Computed values

clean Si(100)-p(2×2) with buckled dimers, C atom (bonded to 3 H and N; one of 8 alike) of intact adsorbed Zr(NMe2)4, 0.85 nm⁻² coverage by PBEsol ΔSCF on r2SCAN+rVV10 geometries (remark: its lab check passed, but had no case like this) => core-level C 1s binding energy (from the vacuum level of the adsorbate-free surface, calibrated to one measured line) 290.88 eV
clean Cu(111), reaction Hf(NMe2)4 → C8H23HfN4* + H* (by C-H scission; Hf(NMe2)4 = tetrakis(dimethylamido)hafnium) at a full inhibitor layer of trichloro(propyl)silane (bound by Si(nPr)Cl3 → SiC3H7Cl2* + Cl*; 2.0 per nm²), less one molecule per cell,, surface cell area 1.48 nm² by r2SCAN+rVV10 (remark: not checked against measurements; the inhibitors move aside, over an unknown barrier) => transition-state energy (relative to the separated reactants) -0.67 eV, activation barrier (from the adsorbed state) 0.59 eV, reaction energy (from the separated reactants to the adsorbed products) -1.13 eV
oxygen interstitial defect in a-In-Ga-O, In/Ga = 2/1, site forming a peroxide in charge state 0, one O bonded to Ga (1.88 Å) and In (2.39 Å), the other to Ga (1.90 Å) and In (2.23 Å) by HISS (remark: a learned potential made the glass; not checked against measurements, and a related check on crystals missed; one site in one model) => transition level below conduction band (0/-2) 1.24 eV, transition level above valence band (0/-2) 1.89 eV
4H-SiC (P63mc) with Bi on 2.08% of the Si sites (1.0×10²¹ cm⁻³), periodic array of neutral dopants, site beside 4 C (quasi-cubic), at the undoped r2SCAN lattice, site symmetry 3m, no spin-orbit coupling by TASK on r2SCAN geometries (remark: not checked against measurements; another form is close in energy, and other methods may prefer it; one dopant per cell can't show mixed charge states) => number of free carriers per dopant in the host's bands 0.00
surface reaction HCl_ad → Cl_ad + H_ad on Rh(111) in the presence of 6.0 preadsorbed N per nm², supercell area of 1.01 nm² by RPBE//rev-vdW-DF2 (remark: not checked against measurements; the layer rearranges into a lower form than its reference; the layer has a lower arrangement that the search missed) => reaction energy (each species adsorbed separately) -0.48 eV
solid Mn(C5H5)(CO)3, molecular crystal, space group P21/c, 4 formula units per primitive cell by rev-vdW-DF2 (remark: this method missed its lab check on differences between like compounds; melting and decomposition are ignored; this method overstates metal-organics' vapor pressures, on average over tenfold; a very soft mode may overstate the entropy and pressure; this functional's sublimation energies depend on the pseudopotentials) => log10 of the vapor pressure in Pa (0 °C) 0.3, log10 of the vapor pressure in Pa (25 °C) 1.5, log10 of the vapor pressure in Pa (50 °C) 2.5, log10 of the vapor pressure in Pa (100 °C) 4.2, sublimation temperature at a vapor pressure of 1 Torr 312 K
bare TiO2 anatase (101), etch step CH3Cl(g) → CH3 (on 1 O) + Cl (on 1 Ti) (CH3Cl breaking its C-Cl bond), 1.16 nm² supercell by rev-vdW-DF2//r2SCAN+rVV10 (remark: not checked against measurements) => activation barrier (from the adsorbed state) 1.51 eV, transition-state energy (relative to the separated reactants) 1.00 eV, reverse barrier 1.65 eV, overall barrier (largest rise from any state to a later one) 1.51 eV
gas-phase dissociative ionization e⁻ + Ge(OH)(OtBu) → Ge(OtBu)⁺ + OH + 2 e⁻ by B2GP-PLYP-D3(BJ)//ωB97X-D3(BJ) (remark: not checked against measurements) => thermochemical threshold energy at 0 K 10.58 eV
bare α-Al2O3(0001), ligand transfer O* + CCl4 → O-CCl3* + Cl*, which hands Cl to a top Al atom (originally bonded to 3 O), 1.37 nm² cell by RPBE//r2SCAN+rVV10 (remark: not checked against measurements; other bonds change too; the saddle may be that of another motion; this method's largest rise lies between other states) => reverse barrier 2.88 eV
gas-phase dissociative electron attachment e⁻ + As(SiMe3)Cl2 → As(SiMe3)Cl + Cl⁻ by PBE0-D3(BJ)//ωB97X-D3(BJ) (remark: not checked against measurements) => thermochemical threshold energy at 0 K -0.27 eV
amorphous Si3N4 with 4.3 NH2 and 4.3 NH per nm², carrying the product of Ru(chd)(CO)3 → Ru(chd)(CO)2* + CO, reaction Ru(chd)(CO)2* + H2 → Ru(chd)(CO)(H2)* + CO (with the co-reactant's H-H bond parted), 1.16 nm² cell, gas at 10 Pa by transition-state theory on HSE06-D3(BJ)//r2SCAN+rVV10 (remark: not checked against measurements; a lower path may exist; its edge-sharing tetrahedra may be unusually reactive; one patch of a glass that a learned potential made; the slab has a lower form; with estimated vibrations) => log10 of the net rate per site in s⁻¹, ignoring competing reactions (150 °C) -15.0, log10 of the net rate per site in s⁻¹, ignoring competing reactions (250 °C) -11.4, log10 of the net rate per site in s⁻¹, ignoring competing reactions (350 °C) -8.9, log10 of the net rate per site in s⁻¹, ignoring competing reactions (450 °C) -7.1
P + Re system (two neutral atoms in free space), lowest state identified, atoms colliding head-on, vs. initial relative kinetic energy by scalar-relativistic r2SCAN (remark: not checked against measurements) => distance of closest approach (at 1000 eV) 0.574 Å, distance of closest approach (at 3000 eV) 0.4042 Å
V2GaC MAX phase by PBEsol + Boltzmann transport (remark: the same calculation in r2SCAN missed its lab check) => electron mean free path at 295 K, as ρλ over the phonon-limited resistivity (along a) 6.80 nm, electron mean free path at 295 K, as ρλ over the phonon-limited resistivity (along c) 5.54 nm, current-weighted electron mean free path at 295 K (along a) 7.36 nm, current-weighted electron mean free path at 295 K (along c) 6.03 nm
N on O's site in amorphous InGaZnO4 of low density (4.75 g/cm³), at an O site originally bonded to Zn at 1.95 Å, Zn at 2.00 Å, Zn at 2.05 Å, In at 2.06 Å, Fermi level at the conduction band minimum, against ½N2 and ½O2 by HISS (remark: a learned potential made the glass; not checked against measurements, and a related check on crystals missed; a single hole may be bound too weakly; one site in one model) => formation energy (charge 0) 5.08 eV
InP (F-43m), Ga on P's site at the perfect screw dislocation, Burgers vector 1/2⟨110⟩, line along ⟨110⟩, core structure: glide set, reconstructed with a double period, one defect per 16.7 Å of line by dielectric-dependent r2SCAN hybrid on r2SCAN geometries (remark: the same calculation in r2SCAN missed its lab check in Si) => binding energy to the dislocation (positive if they attract, charge 0) 1.77 eV
Pt2Si (I4/mmm, #139), V_Si defect by RPBE (remark: the same calculation in r2SCAN missed its lab check on diffusion in compounds) => effective formation energy (stoichiometric crystal at 300 °C) 1.05 eV
Ca-doped polar orthorhombic ZrO2 (Pca2₁) with Ca on 3.12% of cation sites and charge-compensating vacancies on 1.56% of O sites, (111) film with ε_xx = ε_yy = -1% in the film plane, one quasirandom Zr31CaO63 supercell, monodomain, index 1 for the long axis, index 3 for the polarization direction relative to fluorite by r2SCAN+rVV10 (remark: not checked against measurements) => elastic constant C11 386 GPa, elastic constant C22 379 GPa, elastic constant C33 370 GPa, elastic constant C23 127 GPa, elastic constant C13 123 GPa, elastic constant C12 158 GPa
gaseous Rh(N2), name: (dinitrogen)rhodium by ωB97X-D3(BJ) => zero-point energy 0.201 eV
clean Ru(0001), reaction RuO4 → RuO4* (between the inhibitors) at a full inhibitor layer of hexafluoroacetylacetone (enol) (bound by Hhfac → C5HO2F6* + ½ H2; 2.5 per nm²), at a gas pressure of 10 Pa, in a 1.57 nm² simulation cell by transition-state theory on r2SCAN+rVV10 (remark: not checked against measurements; from a constrained structure, not a true saddle; the top may be a constrained point on the way into the layer; with estimated vibrations) => log10 of the net rate per site in s⁻¹, ignoring competing reactions (150 °C) -3.1, log10 of the net rate per site in s⁻¹, ignoring competing reactions (250 °C) -2.4, log10 of the net rate per site in s⁻¹, ignoring competing reactions (350 °C) -1.9
gaseous PtCl⁺, triplet, cation of: platinum monochloride by ωB97X-D3(BJ) => zero-point energy 0.028 eV, harmonic wavenumber 452 cm-1
β-SiC, Rh_Si defect, defect charge +1, carrier-phonon scattering not included by HSE06 (partly with r2SCAN force constants) + T-matrix and Boltzmann transport (remark: the same calculation in r2SCAN missed its lab check on dopants that give free carriers; the defect's scattering is probably a little low; may not be converged in the phonon mesh; rough, as it's largely extrapolated to long waves; from a small supercell, whose images affect the defect strongly) => lattice thermal conductivity at 300 K (1e21 defects/cm³) 77.4 W/(m K)
β-Ga2O3 (C2/m, #12), C_O defect, O sublattice position coordinated by 3 Ga atoms, mean separation 1.87 Å, total spin magnetization 1 μB (charge state +1), 0 μB (charge state 0) by HSE (remark: one charge is never the lowest (negative U); such barriers missed their lab check, and real ones can be far lower) => classical capture barrier from the configuration-coordinate curves (electron capture at charge +1) 0.11 eV, Marcus capture barrier (electron capture at charge +1) 0.16 eV
perovskite SrTiO3 with 4 Ca for Sr in 8 formula units, one quasi-random cell, (110) film at +2% biaxial strain, space group P1, pseudocubic axes a ≤ b by GGA-PBEsol (remark: the same calculation in PBEsol on the r2SCAN+rVV10 structure missed its lab check; for one orientation of the dopants) => optical permittivity along a 5.93, optical permittivity along b 5.43, optical permittivity along c 5.74
GaN, In_Ga defect, charge 0, atom: Ga with 4 N at 1.94 to 1.97 Å, 5.2 Å from the defect by PBEsol ΔSCF on r2SCAN geometries (remark: such values missed their lab check, which had only other elements) => core-level Ga 2p binding-energy shift (relative to the perfect crystal) 0.04 eV